First-principles data

According to PBEsol (partly with r2SCAN force constants) + T-matrix, Al on Zn's site in wurtzite ZnO (space group P63mc) (charge +1) (remark: not checked against measurements; the defect's scattering is probably a little low; a charged defect's resonance can depend on the cell's size) has a frequency of the lowest phonon-scattering resonance, sharp or broad, determined from scattering phase shifts of 5.0 THz.

At the LC-ωPBE-D3(BJ)/SMD//B3LYP-D4 level, HCl(aq) + In(OH)2(OInCl2(H2O))(H2O)(aq) → InCl3(H2O)(aq) + In(OH)3(H2O)(aq) (1 M undissociated species in pure water, implicit solvent only) (remark: checked against only a few measurements) shows a Gibbs free energy change for the reaction at 25 °C of -33.4 kJ mol⁻¹.

According to DD-PBE0, interstitial O in amorphous In-Ga-Zn oxide (In:Ga:Zn = 2:1:1) (at a site where it rests at charge 0 as a peroxide ion, with O bonded to In at 2.18 Å, Ga at 2.19 Å, In at 2.24 Å, and O bonded to In at 2.11 Å) (remark: a learned potential made the glass; not checked against measurements, and a related check on crystals missed; a single hole may be bound too weakly; one site in one model; a lower form of another sort isn't counted) has a defect correlation energy U_eff of -1.44 eV.

According to r²SCAN, a Ga atom (bonded to 5 O; 3.82 Å from the defect) at an O vacancy holding one H (charge +1; as H on metal; the missing O was bonded to 1 In and 3 Ga; nearest metals Ga at 1.9 Å, Ga at 2.1 Å, Ga at 2.5 Å, In at 2.5 Å and Ga at 3.2 Å) in amorphous InGaZnO_x (In/Ga/Zn molar ratio 1/4/1) (remark: such values missed their lab check; a learned potential made the glass) has a ⁷¹Ga QCC (C_Q) of 28.1 MHz and an asymmetry parameter of the nuclear quadrupole interaction of 0.28.

According to RPBE//rev-vdW-DF2, the reaction Al(CH3)3* + ZrCl4* → Al(CH3)3Cl* + ZrCl3* on D0₂₃-structured ZrAl3(110) with Al termination (remark: this method puts whole depositions too far uphill) has a reaction energy for separately adsorbed reactants and products of 0.76 eV.

According to DD-r2SCAN, Tc on Ti's site in tetragonal SrTiO3 (space group I4/mcm) (net spin 0 μB at charge +3 and 1 μB at charge +2) (remark: depends on the cell's size; may include a distortion of the host itself) has an ε(3+/2+) − Ev of 1.30 eV and an Ec − ε(3+/2+) of 2.45 eV.

According to rev-vdW-DF2, the band of the up-and-down vibration of H bonded to three Mo (mixed with the in-plane vibration of H bonded to three Mo; one mode per cell) at the reacting site before the step Et* + H* → C2H6 (earlier: C2H6 dissociates at a bond to H) on Mo(110) with no preadsorbed species (cell area 1.1 nm²) (remark: not checked against measurements) has an infrared band strength per cell for out-of-plane polarisation of 0.2 km/mol.

According to r2SCAN+rVV10 with PBEsol's Born charges and ε∞, a Ruddlesden-Popper Sr5Ti4O13 supercell (2 f.u.) in which Ba replaces 4 of the Sr atoms (lowest arrangement found, stress-free, space group Fmm2, the ideal Ruddlesden-Popper cell's axes a ≤ b, single domain at 0 K and fixed strain) (remark: this method missed its lab check; functionals disagree on how polar it is; the cell is polar, so this may be a frozen ferroelectric's response) has a static relative permittivity εr (lowest principal value) of 57.3, an intermediate principal static dielectric constant of 180 and a static relative permittivity εr (maximum principal value) of 255.

According to r2SCAN + transition-state theory, interstitial H in amorphous In-Ga-O with an In/Ga atomic ratio of 1/1 (180-atom model no. 4) (remark: a learned potential made the glass; not checked against measurements) has a proton-to-deuteron diffusion coefficient ratio at 100 °C of 3.3 and a proton-to-deuteron diffusion coefficient ratio at 300 °C of 1.9.

According to r²SCAN, an In atom (bonded to 6 O at 2.18 to 2.29 Å) in amorphous In2O3 (defect-free, quenched sample 5) (remark: such values missed their lab check, which had only other elements; a learned potential made the glass) has a C_Q (e²qQ/h) of ¹¹⁵In of 174 MHz and an asymmetry parameter of the nuclear quadrupole interaction of 0.55.

At the r2SCAN-D4//ωB97X-D3(BJ) level, the gas-phase ion-pair formation e⁻ + SnH(NMe2) → SnH⁻ + NMe2⁺ (rearranged) + e⁻ (remark: not checked against measurements) shows a thermochemical threshold at 0 K of 7.23 eV.

At the HSE06 level, the O interstitial at the SiO2/Si0.5Ge0.5(001) interface (Si0.5Ge0.5 strained to Si) (0.8 Å from interface 2 inside Si0.5Ge0.5, charge-dependent bonding: 2 Si at 0, 2 Si at -2) (remark: one site in one model; its rebonding leaves an atom further out short of a bond; its depth differs with its charge) shows a total spin magnetisation in charge state -2 of 0.00 μB, a d(O–Si), shortest bond of the O atom, q = -2 of 1.676 angstrom and an IAO partial charge on O (charge state -2) of -0.95 e.